According to HSE06, Sn on Ga's site next to a vacancy of N in wurtzite GaN (P63mc) (charge +1, spin 1/2, about C1 symmetry, nucleus: Ga with 3 N at 1.92 to 1.94 Å, 3.4 Å from the atom with the most spin) (remark: the isotropic part lacks core polarization) has an isotropic ⁶⁹Ga hyperfine coupling a of 426 MHz and an axial ⁶⁹Ga hyperfine coupling b (A∥ = a + 2b) of 29.5 MHz.